Calculated properties

H-MoTe2 (one layer) on a polar CuGaP2Se6 monolayer substrate, √3×√3 on 1×1 cells, rotated by 30°, the polar layer strained to fit, the polar layer's dipole towards H-MoTe2, which lies on its side with the Cu
functional: optB86b-vdW
remark: not checked against measurements; the polarity is only the starting one, as the polar layer doesn't keep both; sensitive to the choice of valence shells
energy per unit area required to separate the layers: 24.54 meV/Å^2
distance from the top atomic plane of the lower layer to the bottom atomic plane of the upper layer: 3.330 angstrom

WSe2 multilayer of 5 layers stacked as AbA BcB CbC BcB CaC, sites labeled bottom to top, uppercase for anions and lowercase for cations
functional: optB86b-vdW
remark: not checked against measurements; sensitive to the choice of valence shells
layer-layer binding energy per vdW interface: 25.13 meV/Å^2

4-layer stack of MoSi2N4 in AbBcBbA CaAbAaC AbBcBbA BcCaCcB stacking, sites labeled bottom to top, uppercase for anions and lowercase for cations
functional: r2SCAN+rVV10
remark: not checked against measurements
layer-layer binding energy per vdW interface: 26.80 meV/Å^2
electrostatic potential jump from the vacuum below to the vacuum above: 132.1 mV
out-of-plane 2D polarization (positive upward): 1.17 pC/m

6L MoS2 with layer sequence AbA–BcB–CaC–BcB–AbA–BcB (bottom to top), sites labeled bottom to top, uppercase for anions and lowercase for cations
functional: rev-vdW-DF2
remark: not checked against measurements; this method probably binds layers somewhat too strongly
layer-layer binding energy per vdW interface: 22.66 meV/Å^2

parallel bilayer of H-WTe2 on PtS2 sliding from AbC AbA to AbC BcB stacking, anion positions in capital letters, lowest plane first, strained to remove the lattice mismatch
functional: optB86b-vdW
remark: not checked against measurements; sensitive to the choice of valence shells
interlayer binding energy (in AbC BcB stacking): 24.42 meV/Å²
sliding barrier (out of AbC BcB stacking): 28.04 meV per unit cell
sliding barrier per area (out of AbC BcB stacking): 2.590 meV/Å²
sliding barrier (out of AbC AbA stacking): 14.40 meV per unit cell
peak interlayer shear stress (out of AbC BcB stacking): 554 MPa

a bilayer of BiTeBr (Te-Bi-Br from the bottom) sliding from AbC AcB to AbC BaC stacking, sites lettered from the bottom, anions in capitals
functional: optB86b-vdW
remark: not checked against measurements; sensitive to the choice of valence shells
interlayer binding energy density in AbC BaC stacking: 17.12 meV/Å^2
sliding barrier out of AbC BaC stacking: 22.58 meV per unit cell
energy barrier per unit area for interlayer sliding away from AbC BaC stacking: 1.433 meV/Å^2
sliding barrier out of AbC AcB stacking: 18.57 meV per unit cell
theoretical interlayer shear strength, sliding out of AbC BaC stacking: 293 MPa

parallel bilayer of H-WTe2 on HfS2 sliding from AbC AbA to AbC BcB stacking, anion positions in capital letters, lowest plane first, strained to remove the lattice mismatch
functional: LDA
remark: not checked against measurements; rough, as the gap is nearly or fully closed; the LDA lacks long-range dispersion
interlayer binding energy (in AbC AbA stacking): 14.61 meV/Å²

ZrSSe on SnSe2 with the Se plane at the interface (Se-Zr-S upward), sliding from AbC AcB to AbC BaC stacking, anion positions in capital letters, lowest plane first, strained to remove the lattice mismatch
functional: optB86b-vdW
remark: not checked against measurements; sensitive to the choice of valence shells
interlayer binding energy density in AbC BaC stacking: 21.37 meV/Å^2
sliding barrier out of AbC BaC stacking: 20.04 meV per unit cell
energy barrier per unit area for interlayer sliding away from AbC BaC stacking: 1.632 meV/Å^2
sliding barrier out of AbC AcB stacking: 8.77 meV per unit cell
theoretical interlayer shear strength, sliding out of AbC BaC stacking: 351 MPa

5-layer MoSe2 with AbA BcB CaC AbA CaC stacking, sites labeled bottom to top, uppercase for anions and lowercase for cations
functional: r2SCAN+rVV10
remark: not checked against measurements
layer-layer binding energy per vdW interface: 21.74 meV/Å^2

5-layer stack of BN in Ab Bc Cb Bc Cb stacking, sites labeled bottom to top, uppercase for anions and lowercase for cations
functional: optB86b-vdW
remark: not checked against measurements; this method probably binds layers somewhat too strongly
layer-layer binding energy per vdW interface: 25.40 meV/Å^2

antiparallel CdI2-type ZnI2 bilayer sliding from AbC AcB to AbC BaC stacking, sites labeled bottom to top, uppercase for anions and lowercase for cations
functional: optB86b-vdW
remark: not checked against measurements; sensitive to the choice of valence shells
energy per unit area required to separate the layers: 16.83 meV/Å^2
sliding energy barrier: 15.66 meV per unit cell
activation energy per unit area for layer sliding: 1.114 meV/Å^2
peak interlayer shear stress τ_max: 242 MPa

PtS2 monolayer on a polar CuInP2S6 monolayer, √3×√3 PtS2 on the Cu-free side of the 1×1 polar layer, rotated 30°, polar layer strained to match and polarized away from the interface
functional: optB86b-vdW
remark: not checked against measurements; this method probably binds layers somewhat too strongly
energy per unit area required to separate the layers: 21.08 meV/Å^2

PtSSe on HfS2 with the Se plane at the interface (Se-Pt-S upward), sliding from AbC AcB to AbC BaC stacking, anion positions in capital letters, lowest plane first, strained to remove the lattice mismatch
functional: rev-vdW-DF2
remark: not checked against measurements; sensitive to the choice of valence shells
interlayer binding energy density in AbC AcB stacking: 18.83 meV/Å^2
sliding barrier out of AbC AcB stacking: 23.20 meV per unit cell
energy barrier per unit area for interlayer sliding away from AbC AcB stacking: 2.041 meV/Å^2
sliding barrier out of AbC BaC stacking: 5.44 meV per unit cell
theoretical interlayer shear strength, sliding out of AbC AcB stacking: 403 MPa

MoS2/Ga2S3 heterobilayer with polar α-In2Se3-type Ga2S3, 2×2 MoS2 on the tetrahedral side of a √3×√3 polar layer strained to match, 30° twist, P toward MoS2
functional: optB86b-vdW
remark: not checked against measurements; this method probably binds layers somewhat too strongly
energy per unit area required to separate the layers: 18.30 meV/Å^2

AbA–CaC–BcB–CbC–BaB-stacked 5-layer WS2, sites labeled bottom to top, uppercase for anions and lowercase for cations
functional: optB86b-vdW
remark: not checked against measurements; this method probably binds layers somewhat too strongly
layer-layer binding energy per vdW interface: 25.17 meV/Å^2

single-layer GaSe topped by a parallel CdCl2 monolayer that slides to take the stacking sequence from AbbA BcA to AbbA CaB, anion positions in capital letters, lowest plane first, strained to remove the lattice mismatch
functional: LDA
remark: not checked against measurements; the LDA lacks long-range dispersion
interlayer binding energy (in AbbA CaB stacking): 7.77 meV/Å²

ZrSSe on HfSe2 with the Se plane at the interface (Se-Zr-S upward), sliding from AbC AcB to AbC BaC stacking, anion positions in capital letters, lowest plane first, strained to remove the lattice mismatch
functional: rev-vdW-DF2
remark: not checked against measurements; sensitive to the choice of valence shells
interlayer binding energy density in AbC BaC stacking: 18.76 meV/Å^2
sliding barrier out of AbC BaC stacking: 13.51 meV per unit cell
energy barrier per unit area for interlayer sliding away from AbC BaC stacking: 1.125 meV/Å^2
sliding barrier out of AbC AcB stacking: 13.37 meV per unit cell
theoretical interlayer shear strength, sliding out of AbC BaC stacking: 264 MPa

antiparallel bilayer of GaSe-type AlSe on GaSe sliding from AbbA BaaB to AbbA CbbC stacking, anion positions in capital letters, lowest plane first, strained to remove the lattice mismatch
functional: LDA
remark: not checked against measurements; the LDA lacks long-range dispersion
interlayer binding energy (in AbbA BaaB stacking): 8.50 meV/Å²

PtSSe on PtS2 with the S plane at the interface (S-Pt-Se upward), sliding from AbC AcB to AbC BaC stacking, anion positions in capital letters, lowest plane first, strained to remove the lattice mismatch
functional: rev-vdW-DF2
remark: not checked against measurements; sensitive to the choice of valence shells
interlayer binding energy density in AbC AcB stacking: 21.57 meV/Å^2
sliding barrier out of AbC AcB stacking: 28.46 meV per unit cell
energy barrier per unit area for interlayer sliding away from AbC AcB stacking: 2.557 meV/Å^2
sliding barrier out of AbC BaC stacking: 26.09 meV per unit cell
theoretical interlayer shear strength, sliding out of AbC AcB stacking: 621 MPa

4L GaS (AbbA/CaaC/AbbA/BaaB), sites labeled bottom to top, uppercase for anions and lowercase for cations
functional: optB86b-vdW
remark: not checked against measurements; this method probably binds layers somewhat too strongly
layer-layer binding energy per vdW interface: 19.23 meV/Å^2

AbBcA BaCcB → AbBcA CbAaC slide of an α-In2Se3-type In2S3 bilayer, upper layer fourfold side up, lower fourfold side down, biaxial strain of +4%, stacking sequence read from the bottom up, capital letters denote anions
functional: LDA
remark: not checked against measurements; the LDA lacks long-range dispersion
energy per unit area required to separate the layers: 11.67 meV/Å^2

5-layer stack of H-MoTe2 in AbA BcB CaC AbA BcB stacking, sites labeled bottom to top, uppercase for anions and lowercase for cations
functional: rev-vdW-DF2
remark: not checked against measurements; sensitive to the choice of valence shells
layer-layer binding energy per vdW interface: 22.84 meV/Å^2

stack of two antiparallel PtS2 monolayers slipping from the AbC AcB to the AbC BaC stacking sequence, biaxial strain of +2%, stacking sequence read from the bottom up, capital letters denote anions
functional: optB86b-vdW
remark: not checked against measurements; this method probably binds layers somewhat too strongly
energy per unit area required to separate the layers: 23.92 meV/Å^2
sliding energy barrier: 27.06 meV per unit cell
activation energy per unit area for layer sliding: 2.392 meV/Å^2

bilayer of GaSe-type Ga2SeTe (Se-Ga-Ga-Te from the bottom) on SnSe2 sliding from AbC AccA to AbC BaaB stacking, anion positions in capital letters, lowest plane first, strained to remove the lattice mismatch
functional: optB86b-vdW
remark: not checked against measurements; rough, as the gap is nearly or fully closed; sensitive to the choice of valence shells
interlayer binding energy (in AbC AccA stacking): 19.29 meV/Å²
energy barrier to sliding out of AbC AccA stacking: 18.19 meV per unit cell
area-normalized sliding barrier for sliding away from AbC AccA stacking: 1.393 meV/Å^2
sliding energy barrier per cell from AbC BaaB stacking: 18.14 meV per unit cell
peak sliding shear stress from AbC AccA stacking: 296 MPa

a bilayer of GaSe-type GaInTe2 (Te-In-Ga-Te from the bottom) on GaSe-type GaInTe2 (Te-Ga-In-Te from the bottom) sliding from AbbA BaaB to AbbA CbbC stacking, sites lettered from the bottom, anions in capitals
functional: optB86b-vdW
remark: not checked against measurements; sensitive to the choice of valence shells
interlayer binding energy (in AbbA CbbC stacking): 18.63 meV/Å²
barrier to slide out of AbbA CbbC stacking: 22.21 meV per unit cell
sliding barrier per area (out of AbbA CbbC stacking): 1.460 meV/Å²
E_barrier for interlayer sliding out of AbbA BaaB stacking: 20.61 meV per unit cell
peak interlayer shear stress (out of AbbA CbbC stacking): 316 MPa

monolayer GaSe-type InS on a polar α-In2Se3-type Ga2Se3 monolayer, 1×1 to 1×1 matching with the polar layer strained, dipole pointing at GaSe-type InS on the fourfold side
functional: rev-vdW-DF2
remark: not checked against measurements; sensitive to the choice of valence shells
energy per unit area required to separate the layers: 16.03 meV/Å^2
distance from the top atomic plane of the lower layer to the bottom atomic plane of the upper layer: 2.990 angstrom

monolayer PtS2 on a polar monolayer of CuBiP2S6, √3×√3 on 1×1 cells, rotated by 30°, the polar layer strained to fit, the polar layer's dipole towards PtS2, which lies on its side with the Cu
functional: optB86b-vdW
remark: not checked against measurements; this method probably binds layers somewhat too strongly
energy per unit area required to separate the layers: 22.44 meV/Å^2